Calculated properties

formula; space group; system; method; remark; result
phosphorus–cadmium neutral-atom pair in isolation; -; lowest electronic state found, relative to the separate atoms; scalar-relativistic Hartree-Fock; not checked against measurements; "E_int at R = 1.2 Å 48.43 eV; E_int at R = 1.3 Å 33.04 eV; E_int at R = 1.4 Å 22.89 eV; E_int at R = 1.5 Å 16.00 eV; E_int at R = 1.6 Å 11.22 eV; E_int at R = 1.8 Å 5.578 eV"
surface-hydroxylated m-HfO2(-111) (2.3 OH_t and 2.3 OH_br per nm²); -; "C atom (in C5H9O2; bonded to 2 O and C) of reacted tBuCOOH (split into C5H9O2 (on Hf) and H (on O)), coverage 0.76 per nm²"; r2SCAN ΔSCF on r2SCAN+rVV10 geometries; "its lab check passed, but had no case like this; other products may be lower; less sure, as electrons probably drifted into a level that the hole pulls down"; C 1s core-level binding energy (CLBE, from the surface's pre-adsorption vacuum level, aligned to one measured peak) 293.54 eV
gaseous GeMe2(StBu); -; name: (tert-butanethiolato)dimethylgermanium; ωB97M-V//ωB97X-D3(BJ); not checked against measurements; adiabatic IE 5.98 eV
LaGa2; P6/mmm, no. 191; r2SCAN structure; r²SCAN; the lattice has imaginary phonons at 295 K in one or more functionals; "ballistic conductance per unit area across the (0001) plane 0.325 ×10¹⁵ S/m²; ballistic conductance per unit area across the (10-10) plane 0.426 ×10¹⁵ S/m²; ballistic conductance per unit area across the (11-20) plane 0.425 ×10¹⁵ S/m²; ballistic conductance per unit area across the (10-11) plane 0.401 ×10¹⁵ S/m²"